| crystal | system | functional | remark | Al 2p3/2 chemical shift referenced to the substrate's own Al 2p3/2 line [eV] | initial-state contribution to the Al 2p3/2 core-level shift relative to the substrate peak [eV] | final-state contribution to the Al 2p3/2 core-level shift relative to the substrate peak [eV] |
|---|---|---|---|---|---|---|
| clean (10-10)-oriented AlN surface | surface Al atom (bonded to 3 N, and to N of the adsorbate; 0.1 Å above the adsorbate-free surface's top heavy atom; one of 2 alike) beside intact adsorbed Hf(NMe2)4, adsorbed at an areal density of 0.59/nm² | r2SCAN ΔSCF on r2SCAN+rVV10 geometries | its lab check passed, but had no case like this; partly dissociated, with a bond stretched by over 18% | -0.14 | -0.20 | 0.06 |
| bare amorphous Al2O3 | surface Al atom (bonded to 5 O; 2.4 Å below the adsorbate-free surface's top heavy atom) beside intact adsorbed AlCl3, coverage 0.90 per nm² | r2SCAN ΔSCF on r2SCAN+rVV10 geometries | its lab check passed, but had no case like this; one small patch, and a learned potential made the glass; partly dissociated, with a bond stretched by over 18%; a bond of the surface opens | 0.46 | 0.37 | 0.09 |